First-principles data

| Compound | Space group | System | Method | Remark | Result |
|---|---|---|---|---|---|
| 4H-SiC | P63mc | Be on Si's site, 4H polytype, hexagonal (h) Si site, charge -2, no free-carrier scattering, 1e20 defects/cm³ | PBEsol (partly with r2SCAN force constants) + T-matrix and Boltzmann transport | the same calculation in r2SCAN missed its lab check on dopants that give free carriers; the defect's scattering is probably a little low; the change in the bonds probably reaches beyond the atoms calculated | mean phonon-defect scattering rate from the force-constant change alone (2 THz) 0.032 ns⁻¹; mean phonon-defect scattering rate from the force-constant change alone (3 THz) 0.18 ns⁻¹; mean phonon-defect scattering rate from the force-constant change alone (4 THz) 0.63 ns⁻¹; mean phonon-defect scattering rate from the force-constant change alone (6 THz) 5.6 ns⁻¹; mean phonon-defect scattering rate from the force-constant change alone (8 THz) 56 ns⁻¹; mean phonon-defect scattering rate from the force-constant change alone (12 THz) 85 ns⁻¹ |
| intermediate of the gas-phase oxidative addition RhCp + Si2H6 → Rh(SiH3)2Cp | - | total spin 1, having the pre-existing bonds as well as the new ones | PBE0-D3(BJ)//ωB97X-D3(BJ) | not checked against measurements | enthalpy at 298 K relative to the separated reactants -147.2 kJ/mol |
| amorphous In-Ga-Zn-O (In:Ga:Zn = 1:1:2) | - | Zn atom (bonded to 4 O; 2.35 Å from the defect) at an O vacancy holding one H (charge -1; as H on metal; the missing O was bonded to 1 In, 1 Ga and 2 Zn; nearest metals In at 1.7 Å, In at 2.1 Å, Zn at 2.2 Å, Ga at 2.7 Å and Zn at 3.2 Å) | HSE06 on r2SCAN geometries | such values missed their lab check; a learned potential made the glass; metals trap two of the electrons, and in HSE06 such forms are almost never as stable as charge +1; includes a lasting rearrangement of the glass | quadrupole coupling C_Q of ⁶⁷Zn 30.2 MHz |
| aqueous conversion of [Ni(NH3)3(H2O)3]²⁺ (octahedral, triplet) to [Ni(NH3)3(H2O)2]²⁺ (square pyramidal, triplet) | - | reaction balanced with liquid water | r2SCAN-D4/SMD//B3LYP-D4 with no outer waters | not checked against measurements | standard Gibbs energy change at 25 °C 24.4 kJ/mol |
| HF-mediated Ga–N bond scission in the GaN model cluster Ga(OH)2(H2O)-NH2 in water | - | with 3 extra explicit water molecules and 1 M etchant, route where the new group first attaches to the metal | LC-ωPBE-D3(BJ)/SMD//B3LYP-D4 | this method missed its lab check; the metal has fewer neighbors than in many solids, so may react far more easily than its film; the metal may hold too few waters; ωB97M-V's barriers on metals are below measured ones | Gibbs energy barrier at 25 °C (largest rise from the reactants or any minimum reached first) 45.0 kJ/mol; log10 of the Eyring rate per bond in s⁻¹ (25 °C, 1 mol/L of etchant) 4.9 |
| gaseous Co(NMe2) | - | name: (dimethylamido)cobalt | ωB97M-V//ωB97X-D3(BJ) | not checked against measurements | anion vertical detachment energy 1.34 eV |
| vacant Si site near the SiO2/Si(001) interface (structural model 3) | - | 2.0 Å into Si from interface 2, 4-fold Si-coordinated site | DFT-HSE06 | one site in one model; shallow levels aren't counted; the defect moves or rebonds away from this site; includes a wider rearrangement of the stack | stable charge across the gap of Si 0.00 e |
| formation of O⁺ and CuO by cleavage of the rearranged molecular ion CuO2⁺ in the gas phase | - | - | ωB97M-V//ωB97X-D3(BJ) | not checked against measurements; unsure, as CCSD(T) disagrees; the double hybrid and the other functionals disagree | dissociation energy at 0 K 6.07 eV |
| gaseous MoF(NH2) | - | name: amidofluoromolybdenum | r2SCAN-D4//ωB97X-D3(BJ) | not checked against measurements | vertical ionization energy 8.15 eV; adiabatic ionization energy 7.63 eV; vertical electron affinity 0.43 eV |
| (101) surface of α-cristobalite SiO2 with a single-silanol density of 4.9 nm⁻² | - | Mo atom (in C12H31MoN4; bonded to 4 N, and to O of the surface) of the adsorbed product of the step O-H* + Mo(NtBu)2(NMe2)2 → O-Mo(NtBu)(NHtBu)(NMe2)2*, surface coverage 0.61 nm⁻² | PBEsol ΔSCF on r2SCAN+rVV10 geometries | its lab check passed, but had no case like this; its calibration, in a metal, may not carry over; the product may have lower forms; functionals disagree widely; less sure for a transition metal in a compound | core-level Mo 3d5/2 binding energy (from the vacuum level of the adsorbate-free surface, calibrated to one measured line) 235.92 eV |
| amorphous In-Ga-Zn-O (In:Ga:Zn = 1:3:2) | - | O atom (bonded to 2 Ga and 1 Zn; 3.79 Å from the defect) at interstitial H (charge +1; as a hydroxyl; nearest metals Ga at 2.4 Å, Zn at 2.5 Å, Zn at 2.8 Å, Zn at 2.9 Å and Zn at 2.9 Å) | DFT-r2SCAN | such values missed their lab check; a learned potential made the glass | quadrupole coupling C_Q of ¹⁷O 5.46 MHz; field-gradient asymmetry η 0.55 |
| bare (0001) face of ruthenium | - | reaction MoOF4 → MoF4* + O*, simulation cell cross-section 1.01 nm² | RPBE//r2SCAN+rVV10 | r2SCAN+rVV10 missed its lab check on barriers; a lower path may exist; a structure isn't fully relaxed; an unconfirmed saddle; the adsorbed molecule has a nearly broken bond | activation barrier (from the adsorbed state) 0.50 eV |
| amorphous In-Ga-Zn-O (In:Ga:Zn = 5:1:3) | - | O atom (bonded to 2 In and 1 Ga; 3.50 Å from the defect) at an O vacancy (charge +2; the missing O was bonded to 1 Ga and 2 Zn; nearest metals Zn at 2.4 Å, Zn at 2.5 Å, Ga at 2.7 Å, In at 2.9 Å and Ga at 3.4 Å) | HSE06 on r2SCAN geometries | such values missed their lab check; a learned potential made the glass; the sign means little, as η is near 1 | quadrupole coupling C_Q of ¹⁷O -4.77 MHz |
| the reaction CH2C* → CHC* + H* on Si-terminated hexagonal MoSi2(10-11) | - | - | r2SCAN+rVV10//rev-vdW-DF2 | not checked against measurements | reaction energy (each species adsorbed separately) -0.18 eV |
| unpassivated MgO(100) surface | - | etch step *OH + *OH → *O + H2O(g) (H2O forming from OH and a neighbouring OH; once the site has reacted with 2 HCl), supercell cross-section 1.41 nm² | HSE06-D3(BJ)//r2SCAN+rVV10 | the saddle covers only a later part of the step | theoretical gap of the thin slab with its surface states (at the transition state) 4.10 eV |
| gas-phase reaction LaBr3⁻ → LaBr2 + Br⁻ | - | - | ωB97M-V//ωB97X-D3(BJ) | not checked against measurements | dissociation energy at 0 K 3.04 eV |
| amorphous In-Ga-Zn-O (In:Ga:Zn = 2:3:1) | - | O atom (neighbours Ga at 1.87 Å (which has 4 O), Ga at 1.88 Å (4 O), Zn at 2.03 Å (4 O); 2.4 Å from the defect) at interstitial H (charge 0; as H on metal; nearest metals Zn at 1.8 Å, Ga at 2.2 Å, In at 2.5 Å, Ga at 3.2 Å and Ga at 3.4 Å) | LAK on r2SCAN geometries | a learned potential made the glass; the structure isn't a minimum in HSE06; this form is never the stable one in HSE06 | isotropic ¹⁷O hyperfine coupling -25.2 MHz; principal ¹⁷O hyperfine value (smallest in size) -16.2 MHz; principal ¹⁷O hyperfine value (middle in size) -16.8 MHz; principal ¹⁷O hyperfine value (largest in size) -42.5 MHz |
| 1T-Nb2CS2 | P-3m1 | at the r2SCAN equilibrium geometry | r2SCAN + SOC + Boltzmann transport with a constant mean free path | the same calculation in r2SCAN missed its lab check; without dispersion, so weakly bound layers or chains may lie too far apart; so anisotropic that a polycrystal's value can lie far from the mean; numerically unsure, as it hardly conducts in one direction | apparent carrier density from the size of the mean Hall coefficient at 295 K 1.42 ×10²² cm⁻³ |
| benzene adsorbed on diamond(100)-(2×1), with one H on each dimer atom | - | molecular adsorption, coverage 0.99 nm⁻² | HSE06-D3//r2SCAN+rVV10 | not checked against measurements | adsorption energy (negative if bound) -0.43 eV |
| the gas-phase dissociative ionization e⁻ + AlCl(SH) → Al(SH) + Cl⁺ + 2 e⁻ | - | - | CCSD(T)//ωB97X-D3(BJ) | not checked against measurements | thermochemical threshold energy at 0 K 16.16 eV |
| gas-phase ion-pair formation e⁻ + Mg(iPr-amd)2 → Mg(iPr-amd)⁺ + iPr-amd⁻ + e⁻ | - | iPr-amd: N,N'-diisopropylacetamidinato | PBE0-D3(BJ)//ωB97X-D3(BJ) | not checked against measurements | thermochemical threshold energy at 0 K 8.37 eV |
| CaF2 | Fm-3m | interstitial Na, in the lowest form on its migration path | DFT-HSE06 | not checked against measurements | relaxation volume (charge +1, Fermi level at the valence band top) 9.1 Å³; relaxation volume (charge +1, Fermi level at the conduction band bottom) 21.3 Å³ |
| Ta–ligand bond scission (Ta((CH3)3CNH)(NH2)* → Ta(NH2)* + (CH3)3CNH*) on the N termination of ε-TaN(10-11) | - | - | RPBE//rev-vdW-DF2 | - | activation barrier from the adsorbed reactant 0.67 eV |
| gas-phase ligand exchange Mo(CH2CHCH2)Cp(CO)2 + AlH3 → MoH(CH2CHCH2)(CO)2 + AlH2Cp | - | - | PW6B95-D3(BJ)//ωB97X-D3(BJ) | not checked against measurements | reaction enthalpy at 298 K 197.3 kJ/mol |